Within PBEsol, Mg4ZrAg5 (space group P4/mmm) is found to have an electronic density of states near the Fermi level (within about 0.2 eV) of 0.472 states/eV per atom, a polycrystalline shear modulus in the Voigt-Reuss-Hill approximation of 34.81 GPa, an aggregate Young's modulus Y (VRH) of 91.20 GPa, a second-order elastic constant C11 of 107.6 GPa, a second-order elastic constant C12 of 63.49 GPa and a second-order elastic constant C13 of 70.44 GPa.